Computed values

| formula | functional | remark | result |
|---|---|---|---|
| the gas-phase dissociative ionization e⁻ + Ni(MeCp)F → Ni(MeCp) + F⁺ + 2 e⁻ | PBE0-D3(BJ)//ωB97X-D3(BJ) | not checked against measurements | thermochemical threshold energy at 0 K 22.66 eV |
| CH3CHC(ads) → CH2CHC(ads) + H(ads) on the Rh(111) surface | r2SCAN+rVV10//rev-vdW-DF2 | not checked against measurements; the slab's lower magnetic state isn't used | reaction energy (each species adsorbed separately) 0.00 eV |